Task: estimate the r²SCAN result for Cu₄CaP₂ (P4₂/mnm, no. 136).
Answer: shear modulus G 61 GPa and E-modulus 156 GPa

Q: What does PBEsol give for Sr₄As₂O (I4/mmm, no. 139)?
A: The shear modulus G is 35 GPa and the E-modulus is 85 GPa.

Task: estimate the r2SCAN+rVV10 result for CaBa₂As₂ (Ibam, no. 72).
Answer: shear modulus G 15 GPa and E-modulus 40 GPa

Task: estimate the r2SCAN+rVV10 result for SbPO4 (P21/m).
Answer: shear modulus G 25 GPa and E-modulus 63 GPa

Task: estimate the r²SCAN result for GaCo₄Fe (P3m1, no. 156).
Answer: shear modulus G 96 GPa and E-modulus 246 GPa

Task: estimate the r2SCAN+rVV10 result for AlInSeS₂ (Cmc2₁, no. 36).
Answer: shear modulus G 21 GPa and E-modulus 53 GPa

Task: estimate the r²SCAN result for Co₃Fe₁₃ (Pm-3m, no. 221).
Answer: shear modulus G 90 GPa and E-modulus 233 GPa

Q: What does r²SCAN give for ScTi5N6 (C2/m)?
A: The shear modulus G is 196 GPa and the E-modulus is 476 GPa.

Task: estimate the r²SCAN result for ZnCu₃Ti (Cmcm, no. 63).
Answer: shear modulus G 49 GPa and E-modulus 133 GPa

Task: estimate the r2SCAN+U result for ZnNiGe2O6 (C2/c).
Answer: shear modulus G 59 GPa and E-modulus 153 GPa

Task: estimate the r²SCAN result for Ca4ZnFe3Si8O24 (P2).
Answer: shear modulus G 60 GPa and E-modulus 153 GPa

Task: estimate the r²SCAN result for AlTiIr₂ (I4/mmm, no. 139).
Answer: shear modulus G 132 GPa and E-modulus 338 GPa

Q: What does r²SCAN give for Rb3Mn2Br7 (I4/mmm)?
A: The shear modulus G is 10 GPa and the E-modulus is 26 GPa.

Q: What does PBEsol give for MoTaN (P4/nmm, no. 129)?
A: The shear modulus G is 185 GPa and the E-modulus is 466 GPa.

Q: What does r²SCAN give for In₂Ag₅Cl₁₂ (C2/m, no. 12)?
A: The shear modulus G is 6 GPa and the E-modulus is 18 GPa.

Q: What does r²SCAN give for TiCoPt2 (P4/mmm)?
A: The shear modulus G is 126 GPa and the E-modulus is 319 GPa.

Task: estimate the r2SCAN+rVV10 result for Y₃As₂Te (Immm, no. 71).
Answer: shear modulus G 51 GPa and E-modulus 127 GPa

Task: estimate the r2SCAN+rVV10 result for Ag₂CaO₄ (I4₁/a, no. 88).
Answer: shear modulus G 50 GPa and E-modulus 132 GPa

Q: What does r²SCAN give for RhLi₄H₄ (I4/m, no. 87)?
A: The shear modulus G is 29 GPa and the E-modulus is 71 GPa.

Task: estimate the r2SCAN+rVV10 result for Cs2RbAg3P2 (R-3m).
Answer: shear modulus G 7 GPa and E-modulus 19 GPa

Q: What does r²SCAN give for pyrochlore Ta₂Cd₂O₇?
A: The shear modulus G is 94 GPa and the E-modulus is 239 GPa.

Q: What does r²SCAN give for Zn₂SiS₄ (I-42m, no. 121)?
A: The shear modulus G is 29 GPa and the E-modulus is 73 GPa.

Task: estimate the r²SCAN result for Ga₂HgSe₃ (C2/m, no. 12).
Answer: shear modulus G 10 GPa and E-modulus 26 GPa

Task: estimate the r2SCAN+rVV10 result for Cu₃PSe₄ (Pmn2₁, no. 31).
Answer: shear modulus G 31 GPa and E-modulus 83 GPa

Task: estimate the r²SCAN result for Bi₅O₁₀N (P2₁/c, no. 14).
Answer: shear modulus G 21 GPa and E-modulus 52 GPa

Q: What does r2SCAN+U give for Ca₂MnO₆H₆ (P2₁/c, no. 14)?
A: The shear modulus G is 28 GPa and the E-modulus is 72 GPa.

Q: What does r²SCAN give for Pt₁₂Th₃Sm (P4/mmm, no. 123)?
A: The shear modulus G is 72 GPa and the E-modulus is 191 GPa.

Q: What does r²SCAN give for GdCu2In (Fm-3m)?
A: The shear modulus G is 40 GPa and the E-modulus is 105 GPa.

Q: What does r2SCAN+D4 give for Hf₂Se₃S₃ (Pm, no. 6)?
A: The shear modulus G is 21 GPa and the E-modulus is 53 GPa.

Q: What does r²SCAN give for PbHgLu (Cmmm, no. 65)?
A: The shear modulus G is 20 GPa and the E-modulus is 54 GPa.

Q: What does r²SCAN give for CuMgY₄ (F-43m, no. 216)?
A: The shear modulus G is 22 GPa and the E-modulus is 58 GPa.

Q: What does r²SCAN give for PtCo₃O₆ (P2/m, no. 10)?
A: The shear modulus G is 101 GPa and the E-modulus is 263 GPa.